Simulation summary

Compound & System & Functional & Remark & Initial-state oxygen 1s core-electron binding energy minus its mean value in the film without defects [eV] & Initial-state O 1s core-level binding energy shift relative to the same atom in the defect-free structure [eV] \\
\hline
non-crystalline InGaZnO4 & O atom (bonded to 1 In and 2 Ga; 2.83 Å from the defect) at an O vacancy holding two H (charge +2; as one H on metal and a hydroxyl; the missing O was bonded to 2 Ga and 1 Zn; nearest metals Ga at 1.8 Å, Ga at 1.9 Å, Zn at 2.5 Å, Zn at 3.9 Å and Ga at 3.9 Å) & r²SCAN & not checked against measurements; a learned potential made the glass; without the cell's charged background, about 0.2 eV higher per unit of positive charge; with the core hole its sign may differ & 0.61 & 0.30 \\